cubic LaPbAlZrO6 (No. 216) was studied in DFT (PBE), where its theoretical energy gap equals 3.1 eV. rhombohedral NaBiZr2O6 (No. 146) (biaxially strained by +1% in the (10-10) plane) was studied in MACE-MPA-0+D3(BJ) (machine-learned potential), where its strain-induced change in total energy equals 1.713 meV atom⁻¹ and its average in-plane stress (tensile positive) equals 1.966 GPa. Within DFT (PBE), In3P2Sb (C2221) is found to have a mass density of 4.957 g/cm³, an average nearest-neighbor distance of 2.636 Å, an a-axis length of 6.198 Å, a unit-cell parameter b of 18.45 Å and a lattice constant c of 6.189 Å. Within DFT (PBE), LiAgClBr (P4/mmm) (-2.4% biaxial strain in the (100) plane) is found to have a strain-induced change in total energy of 4.493 meV atom⁻¹ and an average in-plane stress (tensile positive) of -1.266 GPa. An ultrathin sheet of WTe2 (+3% in-plane uniaxial strain perpendicular to the shortest lattice vector, other dimensions fixed) was studied in PET-OMat-S (machine-learned potential), where its strain-induced change in total energy equals 10.96 meV atom⁻¹ and its σ_2D (uniaxial, tensile positive) equals 3.101 N/m. tetragonal SrSe2 (No. 139) was studied in DFT (PBEsol), where its hole conductivity effective mass (directional harmonic mean) equals 0.629 m_e. Within DFT (r2SCAN), tetragonal PbSrNb2O6 (No. 123) is found to have an electronic density of states near the Fermi level (within about 0.2 eV) of 0.306 states/eV per atom. Within AM05, ThRu2 (Fd-3m) is found to have an electronic density of states near the Fermi level (within about 0.2 eV) of 1.196 states/eV per atom.